formula & symmetry & system & functional & lowest q = 0 optical phonon frequency ν_opt (minus sign if imaginary) [cm-1] \\
\hline
aluminium chloride & R-3 & under an applied pressure of 6 GPa & vdW-DF2 & 134.8 \\
V2Ni2PtPd & Pmm2 & - & hybrid DFT (HSE06) & 76.03 \\